DFT results

When WSiC₂ (space group P4̄m2) is calculated with PBE (remark: doubtful: the cell and its end members may not have kept one structure), the energy of mixing ΔE_mix (reference states: SiC and WC, both in space group F4̄3m) is 320.9 meV atom⁻¹.